1. Sn2Ge2BSi7 in P1, middle pair: r²SCAN (remark: doubtful: the reference from which the result counts may be unsound) pairwise interaction energy ΔE<sub>int</sub> (positive = repulsive) 0.226 eV